Calculated properties

gaseous Li(MeCp) (name: (methylcyclopentadienyl)lithium) was studied in G0W0@ωB97X-D3(BJ)//ωB97X-D3(BJ), where its vertical ionization energy from occupied level 1 (counted from the HOMO, degenerate levels as one) equals 7.7 eV.

Within G0W0@ωB97X-D3(BJ)//ωB97X-D3(BJ), gaseous OsMe (name: methylosmium) (remark: not checked against measurements) is found to have a vertical ionization energy from occupied level 1 (counted from the HOMO, degenerate levels as one) of 7.2 eV, a vertical ionization energy from occupied level 2 (counted from the HOMO, degenerate levels as one) of 7.3 eV, a vertical ionization energy from occupied level 3 (counted from the HOMO, degenerate levels as one) of 8.7 eV, a vertical ionization energy from occupied level 4 (counted from the HOMO, degenerate levels as one) of 8.8 eV, a vertical ionization energy from occupied level 5 (counted from the HOMO, degenerate levels as one) of 9.5 eV and a vertical ionization energy from occupied level 6 (counted from the HOMO, degenerate levels as one) of 9.9 eV.